HfWSi2C4 (#156), P3m1 chemical order, 10% hetero-pairs | MS-PBEl | density of states within about 0.4 eV of the Fermi energy 0.253 states/eV per atom | energy measured from that of the P3m1 ordering with an unlike-pair fraction of 20% -20.93 meV/atom